Ti₂MoRu in P4/mmm, No. 123, neutral Mo vacancy, 32 atoms/cell | DFT (PBEsol) | D(E) averaged from about 0.4 eV below to about 0.4 eV above E_F: 0.915 states/eV per atom
Y4Zn3In in R-3m | r2SCAN meta-GGA | D(E) averaged from about 0.4 eV below to about 0.4 eV above E_F: 0.695 states/eV per atom
Pt₃Pd₄Au in C2/m, No. 12, neutral Pd vacancy (next to 3 Au, 4 Pd and 5 Pt), 32 atoms/cell | DFT (PBEsol) | D(E) averaged from about 0.4 eV below to about 0.4 eV above E_F: 1.453 states/eV per atom
Y10In3Te3 in P-62m, neutral Te vacancy, 32-atom cell | r2SCAN meta-GGA | D(E) averaged from about 0.4 eV below to about 0.4 eV above E_F: 0.781 states/eV per atom
BaGa in I4/mmm, No. 139 | optB88-vdW (remark: doubtful: the cells may differ in a second way, such as a distortion that only some of them made, so their differences needn't come from the stated change) | D(E) averaged from about 0.4 eV below to about 0.4 eV above E_F: 0.752 states/eV per atom
Sc₁₀Ga₃Sb₃ in P6̄2m, No. 189, neutral Sc vacancy (next to 3 Ga, 3 Sb and 8 Sc), 32 atoms/cell | DFT (PBEsol) | D(E) averaged from about 0.4 eV below to about 0.4 eV above E_F: 0.827 states/eV per atom
YPtAg₂ in I4/mmm, No. 139, neutral Ag vacancy, 36 atoms/cell | r2SCAN+D3(BJ)-ATM+SOC | D(E) averaged from about 0.4 eV below to about 0.4 eV above E_F: 0.304 states/eV per atom
TaNbSe₈ in P422, No. 89, substitutional S impurity at the Se site, 12.5% S substitution | DFT (PBEsol) | D(E) averaged from about 0.4 eV below to about 0.4 eV above E_F: 0.266 states/eV per atom
ZrTa₂Pt₂Se₁₀ in P3m1, No. 156, substitutional Sb impurity at the Pt site (site 2 of 2), 1 out of 6 | rVV10 | D(E) averaged from about 0.4 eV below to about 0.4 eV above E_F: 0.386 states/eV per atom
Nb₄NiInC₂ in P6̄m2, No. 187, neutral O interstitial, 32 atoms/cell | r2SCAN meta-GGA | D(E) averaged from about 0.4 eV below to about 0.4 eV above E_F: 0.484 states/eV per atom
Ta₂RhAl₃ in P6₃/mmc, No. 194, substitutional Hf impurity at the Ta site, 1 out of 12 | r2SCAN+SOC | D(E) averaged from about 0.4 eV below to about 0.4 eV above E_F: 0.568 states/eV per atom
Ti₃TaN in Pm3̄m, No. 221 | r2SCAN meta-GGA | D(E) averaged from about 0.4 eV below to about 0.4 eV above E_F: 0.581 states/eV per atom
double perovskite Ba₂LiOsO₆, neutral Li vacancy, 40 atoms/cell | r2SCAN meta-GGA | D(E) averaged from about 0.4 eV below to about 0.4 eV above E_F: 0.472 states/eV per atom
Y₂Ir₃Zn in R3̄m, No. 166, neutral Ir vacancy, 24 atoms/cell | r2SCAN meta-GGA | D(E) averaged from about 0.4 eV below to about 0.4 eV above E_F: 0.622 states/eV per atom
Ba₆PtSb₂ in P31m, No. 157 | DFT (PBEsol) | D(E) averaged from about 0.4 eV below to about 0.4 eV above E_F: 0.943 states/eV per atom
Sc2Cu2Bi in P4/mbm | GAM | D(E) averaged from about 0.4 eV below to about 0.4 eV above E_F: 0.633 states/eV per atom